PBE+U predicts that NaCo2BiO6 [#99] has a computed gap between occupied and unoccupied bands at the sampled k-points (may overestimate the band gap, reported as 0 below 0.1 eV) of 0.52 eV.
PBE+D3(BJ) gives 2H-SnS2 ((0001) plane strained biaxially by +2.4%, remaining dimensions unchanged) an average nearest-neighbor distance of 2.609 angstrom, a smallest first-neighbour distance of sulfur of 2.609 angstrom and a longest S–X distance (X = first-shell neighbor) of 2.609 angstrom.